Calculated properties

- the reaction Ru(dmbd)(CO)3* → Ru(CO)3* + dmbd* on Ru(0001) precovered with 7.5 O per nm², 1.59 nm² cell, dmbd: 2,3-dimethylbutadiene: RPBE//rev-vdW-DF2 (remark: an adsorbed state may be short-lived; a lower path may have been missed; only an estimate, as no saddle converged; the reactant is unbound in this method, so this means little) intrinsic activation energy of the surface step, from the adsorbed reactant 0.57 eV